| Compound | Space group | System | Functional | Remark | Highest stable charge state [e] | Lowest charge state that is stable [e] |
|---|---|---|---|---|---|---|
| α-GeSe | Pnma | interstitial Al | r2SCAN+rVV10 with HSE06 band edges | a lower state may be missing; a further charge may be stable | 3 | 1 |